{"formula": "4H-SiC", "case": "missing Si atom complexed with a F dopant on a C site, 4H polytype, charge -2, spin 1/2, on the hexagonal site of Si and the quasi-cubic site of C, about C1 symmetry, nucleus: F with 1 Si at 1.63 Å, part of the defect, 2.75 Å from the atom with the most spin", "xc": "DFT-HSE06", "remark": "in a test radical the isotropic part was over 25% off the all-electron value", "isotropic ¹⁹F hyperfine coupling a [MHz]": 35.8, "axial ¹⁹F hyperfine coupling b (A∥ = a + 2b) [MHz]": 13.0}
{"formula": "single Cu adatom at a close-packed step on Cu(100) with In in every other edge site", "xc": "RPBE", "remark": "the same calculation in r2SCAN+rVV10 missed its lab check on metal adatoms; the adatom is metastable, as it's lower once it enters or rearranges the surface; the added element's arrangement is assumed", "adsorption energy at the step's foot, from the free atom (negative if bound) [eV]": -2.871}
{"formula": "O vacancy in the vicinity of the a-InGaZnO4/a-HfO2 interface", "case": "interface 1, depth 0.7 Å into a-InGaZnO4, CN(Hf) = 1, CN(In) = 1, CN(Zn) = 1", "xc": "HISS", "remark": "one site in one model; the glass itself may hold the carrier; a nearby site is lower; a lower state of another sort isn't counted; a lower structure may be missing; the same calculation in HSE06 missed its lab check", "transition level above valence band of amorphous InGaZnO4 (+2/0) [eV]": 3.10}
{"formula": "FeB-type TiSi", "sg": "Pnma, orthorhombic", "xc": "r2SCAN + SOC", "remark": "not checked against measurements", "product ρλ of resistivity and mean free path (constant mean free path, along a) [×10⁻¹⁶ Ω m²]": 32.5, "product ρλ of resistivity and mean free path (constant mean free path, along b) [×10⁻¹⁶ Ω m²]": 29.9, "product ρλ of resistivity and mean free path (constant mean free path, along c) [×10⁻¹⁶ Ω m²]": 32.2, "product ρλ of resistivity and mean free path (constant mean free path, averaged over directions) [×10⁻¹⁶ Ω m²]": 31.5}
{"formula": "InGaZnO4", "sg": "P2/m", "case": "vacancy of O next to a vacancy of O, with its cations ordered, in its lowest form at each charge", "xc": "DFT-r2SCAN", "remark": "not checked against measurements", "lowest principal value of the elastic dipole (positive if it expands the crystal) (charge +2, Fermi level at the valence band top) [eV]": -7.2, "middle principal value of the elastic dipole (positive if it expands the crystal) (charge +2, Fermi level at the valence band top) [eV]": 7.0, "highest principal value of the elastic dipole (positive if it expands the crystal) (charge +2, Fermi level at the valence band top) [eV]": 14.5}
{"formula": "Ni-rich antiphase boundary on (1 1 1) with displacement vector 1/2[1 0 0] in fluorite NiSi2", "xc": "DFT-PBEsol", "remark": "not checked against measurements", "antiphase boundary energy (at the chemical potential of elemental Si) [J/m²]": 1.456}
{"formula": "monoclinic HfO2 (space group P21/c) with 50% Zr on the cation sublattice, the dopants stacked plane by plane in adjacent cation planes perpendicular to the c axis of the polar phase", "case": "relaxed lattice, Hf16Zr16O64 simulation cell", "xc": "DFT (LDA)", "remark": "not checked against measurements", "mean optical permittivity": 5.14}
{"formula": "dissociation step *Al(CH2CHCH2)(CH3) → *Al(CH3) + *CH2CHCH2 on the (110) facet of NiAl terminated by both Al and Ni", "xc": "rev-vdW-DF2", "remark": "this method missed its lab check; no saddle was found on the path", "energy of the proposed path's top above the adsorbed reactant [eV]": 0.20}
{"formula": "dissociation of adsorbed Ru(OH) into adsorbed Ru and adsorbed OH on the Al-terminated RuAl(100) surface", "xc": "harmonic transition-state theory on optB88-vdW//rev-vdW-DF2", "remark": "the same calculation in rev-vdW-DF2 missed its lab check on barriers", "log10 of the forward rate constant in s⁻¹ (200 °C)": 9.9, "log10 of the forward rate constant in s⁻¹ (300 °C)": 10.2, "log10 of the forward rate constant in s⁻¹ (400 °C)": 10.4, "log10 of the backward rate constant in s⁻¹ (300 °C, per site at unit coverages)": 7.0}
{"formula": "amorphous SiO2 with 4.1 OH per nm²", "case": "reaction O-H* + Ru(tmm)(CO)3 → O-Ru(CO)3(tmm·H)* (Ru(tmm)(CO)3 = tricarbonyl(trimethylenemethane)ruthenium) at a full inhibitor layer of benzotriazole (bound by benzotriazole + OH* → C6H4N3* + H2O; 2.1 per nm²), 1.45 nm² cell, gas at 10 Pa", "xc": "transition-state theory on HSE06-D3(BJ)//r2SCAN+rVV10", "remark": "not checked against measurements; one patch of a glass that a learned potential made; the slab has a lower form; with estimated vibrations", "log10 of the rate constant of the reaction from the adsorbed state in s⁻¹ (250 °C)": -2.2}
{"formula": "CoSi2", "sg": "Fm-3m, cubic", "case": "randomly located hydrogen interstitial defects (H_i), concentration of 12.1 per 100 host sites, no thermal vibrations, isotropic average", "xc": "LDA + Kubo-Greenwood on PBEsol geometries", "remark": "not checked against measurements; not fully relaxed", "residual resistivity [μΩ cm]": 15.2, "residual resistivity per defect concentration [μΩ cm per % of sites]": 1.3}
{"formula": "surface reaction SiBr(CH3)3_ads → SiBr(CH3)2_ads + CH3_ads over Mo(110)", "xc": "RPBE//rev-vdW-DF2", "remark": "the path may rise further; only an estimate, as no saddle converged; further bonds break past the saddle; the top lies below the separated reactants or products", "energy of the transition state relative to the gas-phase reactant [eV]": 0.79}
{"formula": "wz-CoO(0001) with 5.7 bridging OH nm⁻², as a model of the native oxide on cobalt", "case": "reaction Ru(dmbd)(CO)3 → Ru(dmbd)(CO)2* + CO (Ru(dmbd)(CO)3 = tricarbonyl(2,3-dimethylbutadiene)ruthenium), in-plane cell area 1.40 nm², pressure of the gas 10 Pa", "xc": "transition-state theory on optB88-vdW//r2SCAN+rVV10", "remark": "r2SCAN+rVV10 missed its lab check on sticking probabilities; a lower path may exist; this method nearly closes the oxide's gap", "log10 of the net rate per site in s⁻¹, ignoring competing reactions (150 °C)": -6.0, "log10 of the net rate per site in s⁻¹, ignoring competing reactions (250 °C)": -5.2, "log10 of the net rate per site in s⁻¹, ignoring competing reactions (350 °C)": -4.7, "log10 of the net rate per site in s⁻¹, ignoring competing reactions (450 °C)": -4.3}
{"formula": "wurtzite Al0.75Sc0.25N containing 16.7 at.% gallium relative to total cations", "case": "relaxed lattice parameters and positions (zero stress), one Al28Sc12Ga8N48 SQS, no configurational averaging", "xc": "DFT-HSE06", "remark": "the same calculation in r2SCAN+rVV10 missed its lab check", "optical permittivity perpendicular to c": 4.75, "optical permittivity along c": 4.94}
{"formula": "bare Ru(0001)", "case": "reaction Ru(EtCp)(dmpd) → C14H19Ru* + H* (by C-H scission; Ru(EtCp)(dmpd) = (2,4-dimethylpentadienyl)(ethylcyclopentadienyl)ruthenium) at a full inhibitor layer of bis(dimethylamino)dimethylsilane (bound by SiMe2(NMe2)2 → SiC6H17N2* + ½ H2; 1.9 per nm²), less one molecule per cell,, 1.57 nm² cell", "xc": "optB88-vdW//r2SCAN+rVV10", "remark": "not checked against measurements; an unconfirmed saddle", "transition-state energy (relative to the separated reactants) [eV]": -0.60, "activation barrier (from the adsorbed state) [eV]": 0.79, "shift of the transition-state energy by the inhibitor (inhibited less uninhibited surface, each at its best site) [eV]": 0.45}
{"formula": "wurtzite Al0.75Sc0.25N alloyed with Zn and Zr at 2.08% and 2.08% of the cation sites, respectively", "case": "relaxed lattice parameters and positions (zero stress), one Al34Sc12ZrZnN48 SQS, no configurational averaging", "xc": "DFT-HSE06", "longitudinal sound speed along c at open circuit [km/s]": 9.12}